{"compound": "(100) slab of the tetragonal P42/nmc polymorph of ZrO2 between short-circuited Mo(110) capacitor plates", "system": "8 cation planes thick, clamped to the polar phase's lattice, pseudocubic indices, fourfold axis in the plane along the polar phase's long axis, bcc Mo strained to fit the film, abrupt single-domain model", "method": "PBEsol on r2SCAN+rVV10 geometries", "remark": "not checked against measurements", "relative energy (same capacitor with a polar film = 0) [meV per formula unit]": 31, "part of the energy relative to the polar capacitor that comes from the two interfaces and the field [J/m²]": -0.05}